Simulation summary

crystal  space group  case  theory  electron affinity at the semilocal level [eV]  VBM depth below vacuum (semi-local functional) [eV]
Zn2P2SeS5  P-1, No. 2  (001) slab  r2SCAN+rVV10  3.66  6.09
cubic spinel CdIn2O4  -  (111) slab  r2SCAN+rVV10  4.14  5.70
TlCl  Cmcm, No. 63  (010) slab  r2SCAN+rVV10  2.83  5.40